First-principles data

crystal  space group  system  method  remark  result
C₆H₂PO₂F₅  P2₁  hole self-trapping  r2SCAN+rVV10  -  trapping energy 0.43 eV; level above valence band 0.99 eV; distortion energy 0.56 eV; hopping barrier 0.43 eV
Y₂SrO₄  Fd3̄m  fluorine dopant on an oxygen site (FO), optimal growth conditions for forming the defect  r2SCAN with HSE06 band edges  further charges may be stable  formation energy with Fermi level in mid gap -0.97 eV
CdGaSbS  R3m  S migration by the interstitial mechanism, path: the easiest  HSE06 on a learned potential's paths  -  migration barrier 0.43 eV
bixbyite Y₂O₃  Ia3̄  diffusion of the Sc_Y-V_Y complex, 3- charge state  DFT-r2SCAN  -  migration barrier (in all three dimensions) 2.70 eV; top of the highest hop in which the guest moves 2.70 eV
NiₓMg₁₋ₓTiO₃ (x = 0.5)  R3̄  random mixed crystal  DFT-HSE06  -  calculated band gap 4.5 eV
NbCsOBr₄  C2  -  r2SCAN+rVV10  -  volume 29 Å³ per atom
alpha-quartz GeO2  P3121  Al on Ge's site next to N on O's site  DFT-HSE06  Al_Ge–N_O(+2) has rearranged away from the named sites; the host may rearrange around Al_Ge–N_O(+2); the host may rearrange around N_O(+2)  binding energy (positive if they attract) (Fermi level at the host's own trapped hole's level) 1.66 eV
HgRb₂O₂  I4/mmm  (001) face, top layer Rb, then O  DFT-r2SCAN  -  tensile surface stress averaged over directions 0.7 N/m
Al₂Zn₂Sm  I4/mmm  (101) face, top layer Zn, then Al  DFT-r2SCAN  -  outer atoms move out from slab middle (Zn) 0.01 Å
MoW₂Se₆  P6̄m2  tungsten antisite on the molybdenum site (WMo), optimal growth conditions for forming the defect  r2SCAN+rVV10 with HSE06 band edges  -  formation energy with Fermi level in mid gap 0.01 eV
rocksalt MgO  -  migration of the cobalt interstitial, 1+ charge state, unpaired electrons: 2  DFT-HSE06  this method missed its lab check  migration barrier (in all three dimensions) 0.29 eV
TmCaLiF₆  P4₂nm  -  r2SCAN with HSE06 band edges  only lower bounds  n type limit below conduction band 1.48 eV
PbC₁₂N₄H₁₀Br₂  P1̄  carbon monovacancy (VC), Wyckoff position 2i (0.09, 0.31, 0.88), chemical potentials set by the decomposition products  r2SCAN+rVV10 with HSE06 band edges  From another starting structure this defect rearranged the whole cell, so a lower form exists, its energies are upper limits, and its levels may be wrong; Its formation energy is below zero at every Fermi level, so either the crystal takes up this defect in bulk, or a competing phase that would limit it isn't listed  formation energy with Fermi level at valence band top (charge 0) -0.16 eV
beta-Ga₂O₃  C2/m  oxygen monovacancy (VO), most favourable growth environment for this defect, position 4i, (x, y, z) = (0.16, 0, 0.61)  r2SCAN with HSE06 band edges  further charges may be stable  formation energy with Fermi level in mid gap 0.06 eV
TaInOBr₂Cl₂  C2  -  r2SCAN+rVV10  -  exfoliation energy 15.0 meV/Å²; exfoliation energy 63 meV/atom; layer ionisation energy 6.45 eV
SnZn₂O₄  Cmmm  tin antisite on the zinc site (SnZn), optimal growth conditions for forming the defect  r2SCAN with HSE06 band edges  further charges may be stable  formation energy with Fermi level at valence band top (charge +2) -3.53 eV; formation energy with Fermi level at valence band top (charge +1) -1.09 eV; formation energy with Fermi level at valence band top (charge 0) 1.38 eV